DFT results

Ba2BN2Cl (R-3m) by LAK → computed minimum direct energy gap 3.109 eV
GaAl2Lu2N5 (#166) by optB88-vdW → volume 10.8 Å3/atom